Computed values

C(O)CH2CH2CHCHCH2CH2CH ring adsorbed on Cu(111) by rev-vdW-DF2 => closest O(ads)–Cu(surf) contact 2.01 Å, closest C(ads)–Cu(surf) contact 2.15 Å, O-C bond length of the adsorbed species 1.28 Å, longest intra-adsorbate C-C bond length 1.53 Å